Simulation summary

crystal, system, theory, remark, reaction energy (each species adsorbed separately) [eV]
the reaction H2O* → OH* + H* on Ru(0001) precovered with 1.9 (EtCp) per nm², 1.59 nm² cell, r²SCAN+rVV10//rev-vdW-DF2, not checked against measurements, -0.63